When the reaction Hacac* → acac* + H* on Ir(100) (Hacac: acetylacetone (enol), acac: acetylacetonate) is calculated with rev-vdW-DF2, the O-H separation at the saddle point for the dissociating bond is 1.33 angstrom, the magnitude of the TS imaginary frequency with the slab atoms held fixed is 1394 cm⁻¹, the net charge on the adsorbate at the saddle point (Bader partitioning) is -0.49 e and the zero-point energy correction to the forward activation energy is -0.18 eV. We ran rev-vdW-DF2 on COH* → CO* + H* on η2-CuAl(001) (Al/Cu-terminated, axis convention b < c < a) and found that its O-H separation at the saddle point for the dissociating bond is 1.37 angstrom, its magnitude of the TS imaginary frequency with the slab atoms held fixed is 1268 cm⁻¹, its net charge on the adsorbate at the saddle point (Bader partitioning) is -1.94 e and its zero-point energy correction to the forward activation energy is -0.17 eV.